Compound & Symmetry & Functional & Result \\
\hline
MnInGaO4 & Imma, No. 74 & HSE06 hybrid DFT & electronic contribution to the dielectric constant 4.00; index of refraction (n) 2.00; n_max − n_min 0.040; reflectance in the transparent region below the gap 0.111; αe 9.88 Å³ per formula unit \\
Ta2RuPtSn2 & I-42d, No. 122 & r2SCAN meta-GGA & electronic contribution to the dielectric constant 18.5; ε_ionic 9.10; index of refraction (n) 4.30; n_max − n_min 0.003; reflectance in the transparent region below the gap 0.388; αe 24.3 Å³ per formula unit \\
BaYCuO3 & Cmcm & HSE06 hybrid DFT & electronic contribution to the dielectric constant 3.96; index of refraction (n) 1.99; n_max − n_min 0.083; reflectance in the transparent region below the gap 0.110; αe 12.1 Å³ per formula unit \\
Na2PdC2 & P-3m1, No. 164 & r2SCAN meta-GGA & electronic contribution to the dielectric constant 6.55; ε_ionic 4.08; index of refraction (n) 2.56; n_max − n_min 0.980; reflectance in the transparent region below the gap 0.192; αe 13.9 Å³ per formula unit \\
BaYCuSeS2 & Cmcm, No. 63 & r2SCAN meta-GGA & electronic contribution to the dielectric constant 6.10; ε_ionic 8.70; index of refraction (n) 2.47; n_max − n_min 0.176; reflectance in the transparent region below the gap 0.180; αe 22.1 Å³ per formula unit \\
magnesium hafnate & R3c, No. 161 & HSE06 hybrid DFT & electronic contribution to the dielectric constant 3.67; index of refraction (n) 1.91; n_max − n_min 0.024; reflectance in the transparent region below the gap 0.098; αe 6.38 Å³ per formula unit \\
Rb3Au3Sb2 & R-3m & r2SCAN and r2SCAN+rVV10 & electronic contribution to the dielectric constant 8.05; ε_ionic 5.49; index of refraction (n) 2.84; n_max − n_min 0.275; reflectance in the transparent region below the gap 0.229; αe 43.2 Å³ per formula unit \\
AgTaO2(SeO3) & Pbcm, No. 57 & HSE06 hybrid DFT & electronic contribution to the dielectric constant 4.02; index of refraction (n) 2.01; n_max − n_min 0.087; reflectance in the transparent region below the gap 0.112; αe 13.7 Å³ per formula unit \\